cyclo[CH2CH2CH2CH2CHCH] adsorbed on Ru(0001) | rev-vdW-DF2 (remark: this method missed its lab check on binding energies) | harmonic free energy of adsorption at 10 Pa and 200 °C: -0.23 eV | harmonic free energy of adsorption at 10 Pa and 300 °C: 0.03 eV | harmonic free energy of adsorption at 10 Pa and 400 °C: 0.30 eV
gaseous CBr3, name: tribromomethyl radical | ωB97M-V//ωB97X-D3(BJ) | adiabatic IE: 7.78 eV
amorphous SiO2 with 4.1 OH per nm², surface Si atom (bonded to 4 O, and to O of the adsorbate; 1.4 Å below the adsorbate-free surface's top heavy atom) beside intact adsorbed Ti(OMe)4, coverage 0.69 per nm² | r2SCAN on r2SCAN+rVV10 geometries (remark: one small patch, and a learned potential made the glass; the surface is metastable, as it has a lower form) | ground-state q_Bader(Si): 3.24 e | Bader charge of Si with the core hole (hole charge included): 3.42 e
gas-phase negative-ion formation process BiS + e⁻ → S + Bi⁻ | B2GP-PLYP-D3(BJ)//ωB97X-D3(BJ) (remark: not checked against measurements) | thermodynamic threshold energy at 0 K: 2.22 eV
polar Pca2₁ phase of ZrO2 with 3.12 cat.% Ba and compensating vacancies on 1.56% of O sites, (001) film at +2% biaxial strain, one quasi-random Zr31BaO63 cell | DFT (LDA) (remark: not checked against measurements) | a-axis lattice constant: 5.337 Å | cell parameter b: 5.117 Å | lattice constant c: 4.991 Å
wurtzite GaN with Ca on 16.7% of the cation sites and Zr on 16.7% of the cation sites, stress-free, one quasi-random Ga32Ca8Zr8N48 cell | r2SCAN+rVV10 (remark: this method missed its lab check) | ε_∞,⊥: 5.96 | ε_∞,∥: 6.06
Si–Si bond cleavage in the silicon cluster model Si(SiH3)F2-SiH3 by HF2⁻ in the presence of NH4⁺ in aqueous solution, 3 further explicit waters, etchant at 1 mol/L, its parts already together, associative path | PBE0-D3(BJ)/SMD//B3LYP-D4 (remark: this method missed its lab check; the change with temperature is unreliable; rough, as its top isn't a saddle; B3LYP-D4 and ωB97M-V disagree, so the saddle may be misplaced) | log10 of the reaction rate per bond in 1/s from the Eyring equation at 80 °C with the preassociated etchant complex at 1 M: 1.0
(001) facet of SnF4, reaction Sn* + 4 F* + SiI4(g) → Sn vacancy + SnF3I(g) + SiFI3(g) at a top Sn atom (originally bonded to 6 F), 1.65 nm² cell | ωB97M-V//r2SCAN+rVV10 (remark: r2SCAN+rVV10 missed its lab check on which materials etch) | total reaction energy per atom removed: 2.96 eV
tetragonal WSi2 [I4/mmm], sodium at the silicon position (Na(Si)), rich limits set by the pure elements or spontaneous vacancies, ignoring other compounds | optB86b-vdW on r2SCAN geometries (remark: not checked against measurements; may not be converged with the cell's size) | Na impurity formation energy in the W-rich limit, referenced to bulk Na: 2.68 eV | Na impurity formation energy in the Si-rich limit, referenced to bulk Na: 3.14 eV
amorphous InGaZnO_x (In/Ga/Zn molar ratio 3/1/2), O atom (bonded to 3 In and 1 Zn; 2.91 Å from the defect) at an O vacancy (charge +2; the missing O was bonded to 2 In and 1 Zn; nearest metals Zn at 2.0 Å, In at 2.3 Å, In at 2.6 Å, Ga at 3.2 Å and Zn at 3.3 Å) | DFT-r2SCAN (remark: such values missed their lab check; a learned potential made the glass) | oxygen-17 quadrupolar coupling C_Q: -2.02 MHz | EFG asymmetry parameter η: 0.77
AlN [P6_3mc], ordered alloy with zinc at a site fraction x = 1/8 on the aluminum sublattice, wurtzite structure, neutral Al7ZnN8 cell of symmetry P3m1, in tension along [0001], other stresses relaxed | DFT-r2SCAN | transverse strain along [2-1-10] at 1% tensile strain: -0.3 % | transverse strain along [2-1-10] at 2.5% tensile strain: -0.5 % | transverse strain along [2-1-10] at 5% tensile strain: -0.9 % | transverse strain along [2-1-10] at 7.5% tensile strain: -1.2 % | transverse strain along [2-1-10] at 10% tensile strain: -1.4 % | transverse strain along [2-1-10] at 12.5% tensile strain: -1.5 %
diffusion of subsurface F toward the Si-terminated CoSi2(111) surface, the most weakly bound atom of an adsorbed layer of 4.0 F atoms/nm² (2 per cell), with the others left on the surface, from its most stable site 2.58 to 5.16 Å deep to that up to 2.58 Å deep | r2SCAN+rVV10 + harmonic transition-state theory on rescaled rev-vdW-DF2 geometries and vibrations (remark: not checked against measurements; the thin clean slab is slightly more stable with its upper planes slid; a whole plane shifted sideways, so it may depend on the slab's size; the saddle leads to a state with a displaced host atom) | log10 k (k in s⁻¹) at 200 °C: 9.1 | log10 k (k in s⁻¹) at 300 °C: 9.7 | log10 k (k in s⁻¹) at 400 °C: 10.2
a free-standing (111) film of 5 cation layers cut from monoclinic (P21/c) ZrO2, with 1 × (O replaced by 2 Cl) on each face per 49 Å² cell | LDA on r2SCAN+rVV10 geometries (remark: not checked against measurements) | surface energy per unit area (mean of both faces, relative to the crystal and free HCl and H2O at 0 K): 0.96 J m-2 | relative energy (references: monoclinic P21/c bulk, free HCl and free H2O, 0 K): 294.9 meV per cation | substitution energy per O replaced with 2 Cl, relative to the clean slab, with HCl as reactant and H2O as by-product (negative if exothermic): -1.736 eV | absolute difference in E_vac between the top and bottom surfaces: 0.34 eV
orthorhombic GaK [Pnma], r2SCAN structure, axes b < c < a | r2SCAN+SOC + Boltzmann transport with a constant mean free path (remark: not checked against measurements) | orbital magnetoresistance with the field perpendicular to the current (three-axis average, field × mean free path = 100 T nm): 7.8 % | orbital magnetoresistance with the field perpendicular to the current (three-axis average, field × mean free path = 1000 T nm): 120 % | ordinary (orbital) longitudinal magnetoresistance averaged over three axes at a field–mean-free-path product of 100 T nm: 3.9 % | ordinary (orbital) longitudinal magnetoresistance averaged over three axes at a field–mean-free-path product of 1000 T nm: 33 %
surface-bound N2H4 on (001)-oriented, Mo/N-terminated beta-phase Mo2N | detailed balance with unit sticking on r2SCAN+rVV10//rev-vdW-DF2 (remark: the same calculation in rev-vdW-DF2 missed its lab check on binding energies) | lg(k_des/s⁻¹) at T = 200 °C: -2.2 | lg(k_des/s⁻¹) at T = 300 °C: 1.2 | lg(k_des/s⁻¹) at T = 400 °C: 3.5
gas-phase dissociation ZnMe(SiMe3) → Zn(SiMe3) + CH3 | r2SCAN-D4//ωB97X-D3(BJ) (remark: not checked against measurements) | bond strength (BDE, 0 K): 2.76 eV